Computed values

Q: What does r²SCAN give for a (11-1)-oriented monoclinic Cu2Al2TeS3 surface in C2 (outermost layer CuAlTeS, subsurface Cu, from the bulk band edges)?
A: The ionisation energy is 5.5 eV.

Q: What does HSE06 give for a (010)-oriented triclinic BiTe2Br4 surface in P-1 (outermost layer Te, subsurface Br, from the bulk band edges)?
A: The ionisation energy is 6.6 eV.

Q: What does HSE06 give for a (010)-oriented triclinic Sr4PtZr3O12 surface in P-1 (outermost layer O, subsurface O and Sr2PtZrO2, from the bulk band edges)?
A: The ionisation energy is 6.3 eV.

Task: estimate the HSE06 result for a (011)-oriented orthorhombic Li3AuS2 surface in Ibam (outermost layer half a layer of Li, subsurface S, from the bulk band edges).
Answer: ionisation energy 5.5 eV

Q: What does HSE06 give for a (110)-oriented monoclinic CaSb2F8 surface in C2/m (outermost layer F, subsurface F and Sb, from the bulk band edges)?
A: The ionisation energy is 7.8 eV.

Task: estimate the r²SCAN result for a (01-12)-oriented rhombohedral V2Fe3Ge2 surface in R3m (outermost layer half a layer of Fe, subsurface 2 Ge, from the bulk band edges).
Answer: ionisation energy 4.9 eV

Q: What does HSE06 give for the (001) surface plane of pekovite (SrSi2B2O8) (outermost layer 2 O, subsurface SrB2O, from the bulk band edges)?
A: The ionisation energy is 8.2 eV.

Task: estimate the HSE06 result for a (001)-oriented orthorhombic SrSnS3 surface in Pnma (outermost layer S, subsurface Sn, from the bulk band edges).
Answer: ionisation energy 7.4 eV

Q: What does HSE06 give for a (101)-oriented tetragonal PrZnSbO surface in P4/nmm (outermost layer Pr, subsurface ZnO, from the bulk band edges) (remark: 4f levels left out)?
A: The ionisation energy is 3.0 eV.

Task: estimate the HSE06 result for the (11-23) surface of LaFe3(BO3)4 in R32 (ending in O over 2 O and LaO, from the bulk band edges).
Answer: ionisation energy 7.5 eV

Q: What does r²SCAN give for a (0001)-oriented hexagonal CaGa2As2 surface in P63/mmc (outermost layer Ga, subsurface As, from the bulk band edges)?
A: The ionisation energy is 4.1 eV.

Task: estimate the HSE06 result for the (010) surface of Sr3IrO6 in P21/c (ending in O over O and SrO, from the bulk band edges).
Answer: ionisation energy 6.2 eV

Q: What does HSE06 give for a (10-2)-oriented monoclinic Ge3SeS2 surface in P21/m (outermost layer Ge, subsurface GeS, from the bulk band edges)?
A: The ionisation energy is 4.6 eV.

Task: estimate the r²SCAN result for a (10-11)-oriented rhombohedral MgIrF6 surface in R-3 (outermost layer half a layer of Mg, subsurface F, from the bulk band edges).
Answer: ionisation energy 7.5 eV

Q: What does HSE06 give for a (111)-oriented orthorhombic CaCTeO5 surface in Pbca (outermost layer O, subsurface 3 O, from the bulk band edges)?
A: The ionisation energy is 7.3 eV.

Q: What does r²SCAN give for the (110) surface of BeSiP2 in I-42d (ending in BeSiP2 over BeSiP2, from the bulk band edges)?
A: The ionisation energy is 5.8 eV.

Q: What does r2SCAN+rVV10 give for the (001) surface plane of orthorhombic selenium monosulfide (SeS) in Fddd (outermost layer Se, subsurface 2 S, from the bulk band edges)?
A: The ionisation energy is 5.1 eV.

When BaSnO3 (Pm-3m) is measured, the ionisation energy is 7.01 eV.
Task: estimate the r²SCAN result for a (100)-oriented cubic perovskite barium tin oxide surface (outermost layer SnO2, subsurface BaO, from the bulk band edges).
Answer: ionisation energy 6.0 eV

Task: estimate the HSE06 result for a (010)-oriented monoclinic Ba2RuF8 surface in C2/m (outermost layer 2 F, subsurface Ba2RuF4, from the bulk band edges).
Answer: ionisation energy 7.4 eV

Task: estimate the r²SCAN result for a (101)-oriented tetragonal HfTi2Pt4Sb4 surface in I-42m (outermost layer Sb, subsurface Pt, from the bulk band edges).
Answer: ionisation energy 5.0 eV

Task: estimate the HSE06 result for the (001) surface of BaLaCuSe3 in Pnma (ending in Ba over Se, from the bulk band edges).
Answer: ionisation energy 3.4 eV

Q: What does HSE06 give for a (100)-oriented cubic VIrGe surface in F-43m (outermost layer half a layer of Ir, subsurface VGe, from the bulk band edges)?
A: The ionisation energy is 4.9 eV.

Task: estimate the HSE06 result for the (010) surface of CdZnS2 in Cm (ending in CdZnS2 over CdZnS2, from the bulk band edges).
Answer: ionisation energy 6.6 eV

Q: What does HSE06 give for a (010)-oriented monoclinic C16H17ClO2Sn surface in Cc (outermost layer H, subsurface H (out of HC), C2Cl (out of HC4Cl), H (out of H2C), C (out of HC2), HC, HC, HC (out of HC2), HC (out of H2C), O, H, HC2 (out of HC4Cl), H3C, C (out of HC), H and Sn, from the bulk band edges)?
A: The ionisation energy is 6.9 eV.